Calculated properties

Pt2PdSn (space group P4/mmm), (001) surface plane, a half layer of PdSn termination above 2 Pt by DFT (r2SCAN) → E_vac − EF 4.25 eV
rhombohedral lanthanum aluminum oxide, Si_Al-V_La pair by hybrid DFT (HSE06) (remark: the host may rearrange around Si_Al–v_La(+1)) → binding energy (> 0 is attractive) for (Si_Al-V_La)^{1+} formed from Si_Al^{1+} + V_La^{0} 0.12 eV
Zr4Al3 (space group P6/mmm), neutral Zr vacancy, site 2e at 0 0 0.24, Zr-rich by DFT (r2SCAN) → formation energy 2.61 eV
FeSbS (space group P21/c), Se on S's site, in the growth that favours it most by r2SCAN with HSE06 band edges → formation energy E_f of the defect with charge 0 for a Fermi level at the top of the valence band 0.15 eV
α-Al2O3 (space group R-3c), Hf on Al's site next to Si on Al's site by hybrid DFT (HSE06) → metastable (1−/2−) charge transition level above the VBM 6.98 eV, metastable (1−/2−) charge transition level below the CBM 1.13 eV, metastable (2−/3−) charge transition level above the VBM 7.93 eV, metastable (2−/3−) charge transition level below the CBM 0.18 eV
BaMnP2O7 (space group P21/c), (010) surface plane, P termination above O by r2SCAN+U → shift of the outer P atoms toward the vacuum, relative to the slab midplane -1.01 Å
2H-WSe2 (space group P63/mmc), vacancy of W next to a vacancy of W by hybrid DFT (HSE06) (remark: v_W–v_W(-3) may not be converged) → binding energy (> 0 is attractive) for Fermi energy at the conduction band edge 1.04 eV
V2C (vanadium hemicarbide) (space group P-3m1), point defect v_C^{0}, C-rich by DFT (r2SCAN) → unrelaxed formation energy E_f 3.09 eV, ΔM_tot 0.0 μB
MgAl2S4 (space group Pnma), self-trapped hole by DFT (r2SCAN) → self-trapping energy EST 0.26 eV, energy level above the valence band maximum 1.18 eV, distortion energy E_dist 0.92 eV
Cd3BeS4 (space group I-42m), migration of the beryllium interstitial, ion charge: 2, path: the easiest that leads in all three directions by r2SCAN on a learned potential's paths → energy barrier for 3D migration 1.65 eV
Cu2MgSiSe3S (space group Cm), point defect F_S by hybrid DFT (HSE06) → (1+/1−) charge transition level above the VBM 1.41 eV, (1+/1−) charge transition level below the CBM 0.80 eV
AlPO4·2H2O (space group P21/c), (001) surface, ending in half a plane of H over O by DFT (r2SCAN) → specific surface energy 0.44 J/m²
BaVN2 (space group Cmce), (041) surface plane, Ba termination above a half layer of N and 2 N, from the bulk band edges by hybrid DFT (HSE06) → VBM depth below vacuum 2.02 eV
K6Si2O7 (space group P21/c), O vacancy, site 4e at 0.43 0.66 0.63 by hybrid DFT (HSE06) (remark: further charges may be stable) → (2+/0) charge transition level above the VBM 3.04 eV, (2+/0) charge transition level below the CBM 2.21 eV
ekanite (Ca2ThSi8O20), point defect H_i, in the growth that favours it most by r2SCAN with HSE06 band edges → formation energy E_f of the defect with charge +1 for a Fermi level at the top of the valence band -2.18 eV, formation energy E_f of the defect with charge 0 for a Fermi level at the top of the valence band 2.95 eV, formation energy E_f of the defect with charge -1 for a Fermi level at the top of the valence band 6.94 eV
Y1.8Sc0.2Si2O7 (space group C2/m), randomly substituted solid solution by DFT (r2SCAN) → formation energy from the elements -3.50 eV/atom